Q: What does r2SCAN give for MoFe3Cu3O8 in R-3m?
A: The calculated gap between occupied and unoccupied bands at the sampled k-points (may overestimate the band gap, reported as 0 below 0.1 eV) is 0.00 eV.

Task: estimate the PBE result for Ho2NiIn3 in P63/mmc (remark: 4f levels left out).
Answer: calculated gap between occupied and unoccupied bands at the sampled k-points (may overestimate the band gap, reported as 0 below 0.1 eV) 0.00 eV

Q: What does PBE give for Nd3Ni6Ga2 in Im-3m (remark: 4f levels left out)?
A: The calculated gap between occupied and unoccupied bands at the sampled k-points (may overestimate the band gap, reported as 0 below 0.1 eV) is 0.00 eV.

Q: What does PBE+U give for LiFeVF6 in P42nm?
A: The calculated gap between occupied and unoccupied bands at the sampled k-points (may overestimate the band gap, reported as 0 below 0.1 eV) is 2.30 eV.

Task: estimate the PBE+U result for CrK8O6 in P63cm.
Answer: calculated gap between occupied and unoccupied bands at the sampled k-points (may overestimate the band gap, reported as 0 below 0.1 eV) 1.64 eV

Task: estimate the PBE+U result for NiMg3Si2O8 in Pmc21.
Answer: calculated gap between occupied and unoccupied bands at the sampled k-points (may overestimate the band gap, reported as 0 below 0.1 eV) 4.45 eV

Q: What does PBE+U give for MnAg4O3 in Ama2?
A: The calculated gap between occupied and unoccupied bands at the sampled k-points (may overestimate the band gap, reported as 0 below 0.1 eV) is 0.00 eV.

Task: estimate the PBE+U result for Ti2Ni2MgO8 in Cmce.
Answer: calculated gap between occupied and unoccupied bands at the sampled k-points (may overestimate the band gap, reported as 0 below 0.1 eV) 0.00 eV

Q: What does r2SCAN give for FeNaGeO4 in P213?
A: The calculated gap between occupied and unoccupied bands at the sampled k-points (may overestimate the band gap, reported as 0 below 0.1 eV) is 2.74 eV.

Task: estimate the PBE result for V4Rh4Si6Ge in I4/mmm.
Answer: calculated gap between occupied and unoccupied bands at the sampled k-points (may overestimate the band gap, reported as 0 below 0.1 eV) 0.00 eV

Q: What does r2SCAN give for CrDyNaO4 in Cmme (remark: 4f levels left out)?
A: The calculated gap between occupied and unoccupied bands at the sampled k-points (may overestimate the band gap, reported as 0 below 0.1 eV) is 0.00 eV.

Task: estimate the PBE+U result for CrCs3O3 in P213.
Answer: calculated gap between occupied and unoccupied bands at the sampled k-points (may overestimate the band gap, reported as 0 below 0.1 eV) 1.14 eV

Task: estimate the PBE result for ZnNi12La in Fm-3c.
Answer: calculated gap between occupied and unoccupied bands at the sampled k-points (may overestimate the band gap, reported as 0 below 0.1 eV) 0.00 eV

Task: estimate the PBE+U result for Ca4ZrCr3O12 in Cmmm.
Answer: calculated gap between occupied and unoccupied bands at the sampled k-points (may overestimate the band gap, reported as 0 below 0.1 eV) 0.00 eV

Q: What does PBE give for Cr2CuBa2P4 in Ibam?
A: The calculated gap between occupied and unoccupied bands at the sampled k-points (may overestimate the band gap, reported as 0 below 0.1 eV) is 0.00 eV.

Q: What does r2SCAN give for LiMnCu2F7 in P-1?
A: The calculated gap between occupied and unoccupied bands at the sampled k-points (may overestimate the band gap, reported as 0 below 0.1 eV) is 0.25 eV.